First-principles data

When Hg<sub>3</sub>In<sub>3</sub>As<sub>2</sub>PSe<sub>3</sub> (Cm, no. 8) is calculated with LDA, the calculated bandgap energy is 0.0 eV.
When Cd<sub>3</sub>HgZn<sub>3</sub>S<sub>7</sub> (R3m, no. 160) is calculated with HSE06, the calculated bandgap energy is 1.7 eV.